With harmonic transition-state theory on RPBE//rev-vdW-DF2, we obtain for the reaction HI* → H* + I* on Ru(0001) precovered with 2.0 CH2CHCHCH2 per nm² (1.02 nm² cell) a 200 °C forward rate constant, log10(k/s⁻¹) of 9.9, a 300 °C forward rate constant, log10(k/s⁻¹) of 10.4, a 400 °C forward rate constant, log10(k/s⁻¹) of 10.8 and a log10(k_rev/s⁻¹) at 300 °C, per site at unit coverages of -9.4.